DFT results

Al12AuCuPt2 in #156, external pressure of 20 GPa by rev-vdW-DF2 => density of states within about 0.4 eV of the Fermi level 0.311 states/eV per atom
Cd5S4Se in #160, +0.8% equibiaxial strain in (10-10) by PBEsol => energy relative to the unstrained cell 0.638 meV/atom, mean in-plane stress, positive in tension 0.628 GPa
Al5Ta3 in #47, +2% equibiaxial strain in (001) by PBE => volume 16.7 Å³/atom
GaS in #187 by PBE+D3(BJ) (remark: without LO-TO splitting) => highest zone-center phonon 368 cm-1 [observed: GaS (β, P63/mmc): highest zone-centre phonon 357.6 cm⁻¹ (298 K, A1g mode, Raman)]
InLi2Pb in #225 by r²SCAN => formation energy -0.34 eV/atom
F3O4PPt3 in #146 by vdW-DF-cx => formation energy -0.90 eV/atom
As2BaO8V2 in #148 by PBE+U => magnetic moment 0.00 μB/atom
CuHg3 in #221 by LAK => density of states within about 0.2 eV of the Fermi level 0.354 states/eV per atom, mean Fermi velocity 6.967 10⁵ m/s